Compound; Symmetry; Functional; Result
Ba3W2N6; I4/mmm; PBEsol; "near-Fermi-level density of states (DOS, window half-width ≈ 0.4 eV) 0.140 states/eV per atom; isotropic shear modulus μ (Hill approximation) 58.14 GPa; aggregate Young's modulus Y (VRH) 149.6 GPa; elastic stiffness constant C11 246.5 GPa; elastic stiffness constant C12 119.6 GPa; elastic stiffness constant C13 59.19 GPa"
GaAl2BP4; P3m1, no. 156; r2SCAN-L; volume per atom 18 Å^3/atom